When a (010) slab of In<sub>2</sub>MnTeO<sub>8</sub> in Cmmm, #65 (10.4 Å thick) is calculated with HISS, the total magnetic moment per atom is 0.2 μB/atom.
We ran mBEEF on a (111) slab of Co<sub>3</sub>Ni in Pm-3m, #221 (6.0 Å thick) and found that its total magnetic moment per atom is 1.6 μB/atom.
We ran PET-OMat-S (machine-learned potential) on Ge3Te4 in C2/m and found that its isotropic shear modulus μ (Hill approximation) is 13.26 GPa, its Hill Young's modulus E<sub>H</sub> is 35.44 GPa, its Poisson's ratio (Voigt–Reuss–Hill average) is 0.336, its speed of sound (longitudinal, polycrystalline) is 2.999 km s⁻¹, its polycrystalline transverse sound velocity is 1.490 km s⁻¹ and its elastic-constant Debye temperature T<sub>D</sub> is 162.2 K.
We ran vdW-DF2 on the neutral I vacancy in PbFCl-type BaFI (supercell size: 24 atoms, reference: pure elements) (remark: doubtful: it includes the strain energy of another functional's geometry) and found that its formation energy E<sub>f</sub> is 4.9 eV.
We ran HISS+SOC on a (001) slab of Tl<sub>2</sub>HgGeTe<sub>4</sub> in I-42m, #121 (10.5 Å thick) and found that its vacuum work function is 5.3 eV.
We ran DFT (r2SCAN) on V6IrRh in Pm-3 and found that its D(E) averaged from about 0.4 eV below to about 0.4 eV above E<sub>F</sub> is 0.788 states/eV per atom and its excess enthalpy over a mechanical mixture of Pm-3n V<sub>3</sub>Ir and Pm-3n V<sub>3</sub>Rh is 0.736 meV atom⁻¹.
We ran hybrid DFT (HSE06) on a (110) slab of ZrPt<sub>5</sub>Zn<sub>4</sub> in P4/mmm, #123 (4.1 Å thick) (remark: doubtful: it includes the strain energy of another functional's geometry) and found that its γ<sub>surf</sub> is 1.6 J/m².
We ran hybrid DFT (HSE06) on SrP<sub>3</sub> in C2/m, #12 and found that its computed maximum gap around the Fermi energy is 0.977 eV and its computed energy gap between occupied and unoccupied states is 0.977 eV.
We ran DFT (r2SCAN) on a substitutional Zn impurity at the In site in Ba<sub>5</sub>Pt<sub>2</sub>In in Fmmm, #69 (substituted fraction x = 1/4) and found that its substitutional energy is 1.1 eV.
When a substitutional Au impurity at the Cd site in ordered CdSiP<sub>0.5</sub>As<sub>1.5</sub> in C2, #5 (substituted fraction x = 1/8) is calculated with DFT (r2SCAN), the computed maximum gap around the Fermi energy is 1.175 eV and the computed energy gap between occupied and unoccupied states is 0.000 eV.
We ran PET-OMat-S (machine-learned potential) on a neutral C-on-Si antisite (next to 1 C) in SnSi4C2Ge3 in Cm (30-atom cell, from the pure elements) and found that its formation energy E<sub>f</sub> is 1.6 eV.
We ran PET-MAD-S 1.6 (machine-learned potential) on IrRhGe4 in I41/amd and found that its isotropic shear modulus μ (Hill approximation) is 13.64 GPa, its Hill Young's modulus E<sub>H</sub> is 39.56 GPa, its Poisson's ratio (Voigt–Reuss–Hill average) is 0.451, its speed of sound (longitudinal, polycrystalline) is 3.993 km s⁻¹, its polycrystalline transverse sound velocity is 1.198 km s⁻¹ and its elastic-constant Debye temperature T<sub>D</sub> is 157.9 K.
When a (100) slab of distrontium cerate (Sr<sub>2</sub>CeO<sub>4</sub>) in Pbam, #55 (6.1 Å thick) is calculated with hybrid DFT (HSE06), the computed E<sub>g</sub> is 3.0 eV.
When a (101) slab of SrFe<sub>2</sub>P<sub>2</sub> in I4/mmm, #139 (7.1 Å thick) is calculated with PBEsol+DMFT, the largest local d moment surviving at long times in the paramagnet is 1.487 μB, the maximum instantaneous local moment of a d shell is 2.070 μB and the effective mass enhancement is 3.028.
When a (010) slab of Sc<sub>3</sub>P in Pnma, #62 (4.1 Å thick) is calculated with DFT (LDA), the vacuum work function is 3.1 eV.
We ran DFT (PBEsol) on NiCuAl<sub>2</sub> in Fm-3m, #225 and found that its B<sub>0</sub> is 155 GPa.
When B2 TiRu in Pm-3m is calculated with DFT (r2SCAN), the a-axis length is 3.070 Å, the D<sub>calc</sub> is 8.551 g/cm³, the mean nearest-neighbour (NN) spacing is 2.658 Å and the shortest interatomic distance is 2.658 Å. Measurements on it find a = 3.06 Å (CsCl type).
When Li substituting for Fe in Co2FeAl in Fm-3m (1 in 8) is calculated with DFT (r2SCAN), the a-axis length is 5.650 Å, the ⟨d<sub>NN</sub>⟩ (dopant site, 8-fold coordination) is 2.490 Å and the volume change per atom is -0.453 %.
When TaMoSiC<sub>3</sub> in Cm, #8 is calculated with r2SCAN+D3(BJ)-ATM, the V/N is 12 Å³ per atom.
When SrMgAuAg in R3m, #160 is calculated with PET-OMAD-S (machine-learned potential), the lowest q = 0 optical phonon frequency ν<sub>opt</sub> (minus sign if imaginary) is 76.79 1/cm.
When a neutral In vacancy in In2Ga3P5 in I-4m2 (30-atom cell) is calculated with vdW-DF3-opt1, the computed maximum gap around the Fermi energy is 0.873 eV and the computed energy gap between occupied and unoccupied states is 0.000 eV. As measured, Ga0.6In0.4P (alloy, F-43m) has an optical gap of 1.85 eV (approximate, 3.5-4 nm film made by ion implantation on GaP(111), optical absorption).
When the (010) surface of SrW2O6 in C2/m (8.8 Å film) is calculated with r2SCAN+rVV10, the γ<sub>surf</sub> is 1.2 J/m².
When a (11-20) slab of MgYbGa<sub>4</sub> in P-6m2, #187 (8.7 Å thick) is calculated with hybrid DFT (HSE06), the computed E<sub>g</sub> is 0.0 eV.
We ran DFT (r2SCAN) on a (11-20) slab of La<sub>5</sub>As<sub>4</sub>Bi in R-3m, #166 (6.5 Å thick) and found that its D(E) averaged from about 0.2 eV below to about 0.2 eV above E<sub>F</sub> is 0.494 states/eV per atom.